{"formula": "0.25 ML O(fcc)/Ir(111)-(2×2)", "case": "surface O atom (bonded to Ir, and to C of the adsorbate; 0.8 Å above the adsorbate-free surface's top heavy atom) beside intact adsorbed CoCp(CO)2, coverage 0.98 per nm²", "xc": "r2SCAN+rVV10", "remark": "partly dissociated, with a bond stretched by over 18%; at best metastable, as a reacted form is lower; a bond of the surface opens", "bond length O-Ir [Å]": 2.02, "bond length O-C (to the adsorbate) [Å]": 1.31}